First-principles data

* A-La2O3, N-on-O substitution, N↑ − N↓ equivalent to 0 μB at q = +7 and 1 μB at q = +6, higher-lying local minimum at q = +6: HISS (remark: it has rearranged away from the named sites; one charge is never the lowest (negative U); an unsure charge correction) mass-weighted lattice relaxation ΔQ between the +7 and +6 charge states 5.95 amu^½ Å, largest atomic displacement between the +7 and +6 charge states 0.30 Å
* Sc(cyclo[C(CH2)CHCHCHCH])(MeCp)2 adsorbed on Sc/Si-terminated ScSi(010) (axes c < a < b): rev-vdW-DF2 (remark: this method missed its lab check; an adsorbate's ring lies on the surface, and has nearly left its metal) formation energy referenced to solid Sc and gas-phase CH4 and H2 13.54 eV
* Ni-for-Si substitutional defect at the coincidence heterointerface between C54 TiSi2(001) and two stacked graphene sheets, solute density 1 per 0.59 nm², commensurate at 1:4 surface cells, rotated through 0.1°, graphene lattice strained by -2.8% and -3.4%, axes labelled so a < b < c: r2SCAN+rVV10 (remark: not checked against measurements; an idealized interface, with no sites tried inside the graphene) impurity segregation energy at the most favourable site with respect to a substitutional lattice site in bulk TiSi2 (negative = exothermic) -2.14 eV
* a-InGaZnO (In:Ga:Zn = 1:4:1), Ga atom (bonded to 5 O; 3.71 Å from the defect) at an O vacancy (charge 0; the missing O was bonded to 3 Ga; nearest metals Ga at 1.4 Å, Ga at 1.7 Å, Ga at 2.0 Å, Ga at 3.3 Å and Ga at 3.7 Å): r²SCAN (remark: not checked against measurements; a learned potential made the glass; includes a lasting rearrangement of the glass; with the core hole its sign may differ) ΔEB(Ga 1s, initial state) with respect to the pristine-film Ga average 0.26 eV, Ga 1s binding energy shift without final-state effects, relative to the same atom in the absence of the defect 0.36 eV
* t-HfO2 (101) slab in vacuum (P42/nmc, 8 cation layers), reference cell for hkl: 3.6 × 3.6 × 5.2 Å, adsorbate loading per face: 4 H2O per 45 Å²: r2SCAN+rVV10 (remark: not checked against measurements; it may have no barrier to the lower form; only metastable) interlayer relaxation between cation layers 1 and 2 relative to the bulk (numbered from the surface, averaged over both faces) 1.1 %, interlayer relaxation between cation layers 2 and 3 relative to the bulk (numbered from the surface, averaged over both faces) 0.4 %, interlayer relaxation between cation layers 3 and 4 relative to the bulk (numbered from the surface, averaged over both faces) 0.2 %, interlayer relaxation between cation layers 4 and 5 relative to the bulk (numbered from the surface, averaged over both faces) 0.1 %
* TaN in P-62m, Li migration by the vacancy mechanism, on Ta's site, paired with a vacancy of Ta: optB86b-vdW on r2SCAN geometries (remark: not checked against measurements; a structure wasn't relaxed in its final electronic state; activation energies built on it missed their lab check) migration energy in the (001) plane 4.06 eV, Em (3D), upper bound 4.52 eV, highest saddle-point energy for solute jumps, relative to the most stable solute–vacancy pair 1.28 eV
* N_O near the a-SiO2/a-InGaZnO4 interface, 1.3 Å into the a-InGaZnO4 from interface 1: HISS (remark: one site in one model; one charge is only metastable; the glass itself may hold the carrier; includes a wider rearrangement of the stack; a lower state of another sort isn't counted; an unsure charge correction; its depth differs with its charge; the same calculation in HSE06 missed its lab check) +6/+5 CTL referenced to the VBM of amorphous InGaZnO4 -0.12 eV
* N diffusion into the Co/Si-terminated CoSi(100) surface, 1.3 × 10¹⁴ N atoms/cm², from the preferred adsorption site to the preferred site up to 2.15 Å below the surface: r2SCAN+rVV10 + harmonic transition-state theory on rescaled rev-vdW-DF2 geometries and vibrations (remark: not checked against measurements; the slab may have a lower magnetic state) log₁₀ rate constant (s⁻¹) at 200 °C -13.8, log₁₀ rate constant (s⁻¹) at 300 °C -9.2, log₁₀ rate constant (s⁻¹) at 400 °C -5.9
* bare (100) face of TiN, surface Ti atom (bonded to 5 N, and to Br of the adsorbate; 0.1 Å below the adsorbate-free surface's top heavy atom; one of 3 alike) beside reacted SiBr4 (split into Br3Si (on Ti) and Br (on Ti)), surface coverage 0.86 nm⁻²: r2SCAN ΔSCF on r2SCAN+rVV10 geometries (remark: its lab check passed, but had no case like this; its calibration, in a metal, may not carry over; other products may be lower) Ti 2p3/2 core-level binding energy relative to EF (calibrated against one experimental peak) 454.96 eV
* hydrogen interstitial (H_i) in amorphous In-Sn oxide with In:Sn = 5:1, sample #4, 155 atoms: HSE06 + transition-state theory with r2SCAN prefactors (remark: a learned potential made the glass; the activation energy is too high, to judge by measurements on In-Ga-Zn oxides) effective activation energy of defect diffusion, charge state +1, 100 to 400 °C 1.45 eV, log₁₀(D₀ / cm² s⁻¹) for charge state +1, 100–400 °C -1.4
* regular Si-Si bond with an added Cl atom near the nitrided SiO2/Si(001) interface, 1.2 angstroms inside the silicon from interface 1: TASK (remark: one site in one model; a metastable level in HSE06; the defect moves or rebonds away from this site; the same calculation in HSE06 missed its lab check) energy of the +1/0 charge transition level above the valence-band maximum of silicon 0.25 eV
* amorphous gallium-zinc oxide (1:1 Ga:Zn), Ga atom (bonded to 4 O; 2.39 Å from the defect) at interstitial H (charge +1; as a hydroxyl; nearest metals Ga at 2.4 Å, Ga at 2.5 Å, Ga at 2.6 Å, Zn at 2.9 Å and Zn at 3.1 Å): LAK on r2SCAN geometries (remark: such values missed their lab check; a learned potential made the glass; includes a lasting rearrangement of the glass) ⁷¹Ga quadrupolar coupling constant C_Q -25.7 MHz
* reaction H2* → 2 H* on Si-terminated TaSi2(10-12) precovered with 15.7 H per nm², slab area 1.53 × 10⁻¹⁴ cm² per cell: harmonic transition-state theory on optB88-vdW//rev-vdW-DF2 (remark: the same calculation in rev-vdW-DF2 missed its lab check on clean surfaces' barriers; the layer has a lower arrangement that the search missed; the surface itself rearranges; counts from the reactant's rearranged layer; the search may have missed a lower arrangement of the layer; DFT didn't follow the whole path) common logarithm of the reaction probability per surface collision from the gas phase at 300 °C, layer blocking not included -11.1
* unsupported 6-cation-layer Hf0.5Zr0.5O2 (010) slab cleaved from the monoclinic P21/c phase, clean slab, biaxial strain ε = +3%, Hf planes alternating with Zr planes: PBEsol on r2SCAN+rVV10 geometries (remark: not checked against measurements) absolute electrostatic potential energy difference between the vacuum regions on either side of the slab 0.01 eV
* amorphous InGaZnO4 surface with 6.9 OH groups per nm², band of the Ga-O stretch of OH bonded to Ga and In (one mode per cell) at the reacting site after the step O-MoO2Cl* + H2O → O-MoO2(OH)* + HCl (earlier: MoO2Cl2 binds at O-H and loses Cl as HCl), computational cell 1.2 nm² in area: PBEsol (remark: not checked against measurements; one small patch, and a learned potential made the glass; the product may have lower forms; rough, from few k-points) infrared intensity per cell, sum of the two in-plane polarizations 130 km/mol
* Co in P63/mmc, in uniaxial strain normal to (0001), lateral lattice held: PBEsol volume change at 1.2% tensile strain 1.2 %, volume change at 3% tensile strain 3.0 %, volume change at 6% tensile strain 6.0 %, volume change at 9% tensile strain 9.0 %
* amorphous Al2SiO5 with one added Ni atom, total cell charge +2, mean over cells of the lowest-energy site: r²SCAN (remark: this method missed its lab check; a learned potential made the glass) d_min(Ni–X), X = any neighbouring atom 1.96 Å
* single Ti adatom on a MoTe2 monolayer: transition-state theory on HSE06//r2SCAN+rVV10 with r2SCAN+rVV10's prefactor (remark: the same calculation in r2SCAN+rVV10 missed its lab check on barriers) hopping rate per path in the easiest direction at 25 °C 580000 s⁻¹, hopping rate per path in the easiest direction at 100 °C 1.5e+07 s⁻¹, hopping rate per path in the easiest direction at 250 °C 5.8e+08 s⁻¹, hopping rate per path in the easiest direction at 400 °C 4.5e+09 s⁻¹
* α-cristobalite SiO2(101) with 4.9 single silanols per nm², band of the Si-H stretch of SiH2 bonded to N and O (2 modes per cell) at the reacting site after the step O-SiMe3* + SiH2(NEt2)2 → O-SiH2(NEt2)* + SiMe3(NEt2) (earlier: SiMe3(NMe2) binds at O-H and loses NMe2 as HNMe2), 1.6 nm² cell: r2SCAN+rVV10 (remark: not checked against measurements; the product may have lower forms) infrared band strength per cell for out-of-plane polarisation 21 km/mol
* SiO2/Si0.75Ge0.25(001) stack with the Si0.75Ge0.25 coherently strained to silicon, O atom (bonded to 2 Si at 1.57 to 1.75 Å with an angle of 136°; 2.3 Å from the defect's centre; 3.1 Å into the amorphous SiO2 from the interface) at interstitial H (charge -1; 4.5 Å into the amorphous SiO2 from the interface) in a stack: HSE06 ΔSCF (remark: atoms' shifts narrowly missed their lab check; one small model of the interface; the alloy is an ordered stand-in) ΔBE (O 1s, same atom, with defect minus without) -2.71 eV
* wurtzite CdS in P63mc, No. 186, Pd interstitial: r2SCAN+rVV10 with HSE06 band edges (remark: a lower state may be missing; less sure for a partly filled d or f shell) E(+/0) - E_VBM 0.82 eV, donor ionization energy (+/0) 1.41 eV
* GaAs (F-43m) with Sb on 1.56% of the As sites (3.4×10²⁰ cm⁻³), periodic array of neutral dopants, at the undoped r2SCAN lattice, no spin-orbit coupling: r²SCAN (remark: not checked against measurements) ratio of doped to pristine conduction band velocity where EF would lie with one electron per dopant, corrected for the array's zone folding 1, conduction-band spectral weight after unfolding, at the energy one electron per impurity atom would reach 99 %, proportion of conduction-band wavefunction weight on Sb sites at EF assuming one electron per dopant 0.4 %, pre-doping CB weight on the replaced atom at EF for 1 e⁻ per dopant 0.6 %
* gaseous AlH(NH2)2, name: diamidohydridoaluminium: binary-encounter-Bethe (BEB) theory on Hartree-Fock orbitals with an ωB97M-V threshold (remark: this method missed its lab check) total electron ionization (EI) cross-section maximum 8.45 Å²
* Cl on O's site in amorphous Ga-Zn oxide (Ga:Zn = 1:2), at an O site originally bonded to Ga at 1.92 Å, Zn at 1.96 Å, Zn at 1.99 Å, Zn at 2.09 Å: HSE06 (relaxed in HSE06) (remark: a learned potential made the glass; not checked against measurements; one site in one model; includes a lasting rearrangement of the glass) Fermi level, counted upwards from the conduction band minimum, at which the ion takes two electrons and parts into a neutral O vacancy and a distant ion (charge +1) 0.07 eV